1. TiPd2Al in P63/mmc: AM05 density of electronic states g(E) within roughly 0.2 eV on either side of the Fermi level 0.749 states/eV per atom
2. Mo2GaC in P-6m2: r2SCAN meta-GGA (remark: doubtful: the average over energy may be far from the value at the Fermi level itself, and can even change the other way) density of electronic states g(E) within roughly 0.2 eV on either side of the Fermi level 0.550 states/eV per atom
3. TiSi2 in Cmmm: r2SCAN meta-GGA density of electronic states g(E) within roughly 0.2 eV on either side of the Fermi level 0.309 states/eV per atom
4. tetragonal YSi2, +1% biaxial strain in the (110) plane, other dimensions held: r2SCAN meta-GGA density of electronic states g(E) within roughly 0.2 eV on either side of the Fermi level 0.404 states/eV per atom, strain energy per atom 2.459 meV per atom, mean in-plane stress (negative in compression) 2.020 GPa
5. NbCrN in P4/nmm, +0.5% uniaxial strain along [110]: r2SCAN meta-GGA density of electronic states g(E) within roughly 0.2 eV on either side of the Fermi level 0.368 states/eV per atom, strain energy per atom 0.521 meV per atom, uniaxial stress (tension positive) 3.137 GPa
6. Ba2In5Al3 in P-4m2, +1.5% biaxial strain in the (001) plane, other dimensions held: MGGAC (remark: doubtful) density of electronic states g(E) within roughly 0.2 eV on either side of the Fermi level 0.257 states/eV per atom
7. MgSe2 in R-3m: WC density of electronic states g(E) within roughly 0.2 eV on either side of the Fermi level 0.122 states/eV per atom
8. Au4Pb in I4/m: r2SCAN meta-GGA density of electronic states g(E) within roughly 0.2 eV on either side of the Fermi level 0.301 states/eV per atom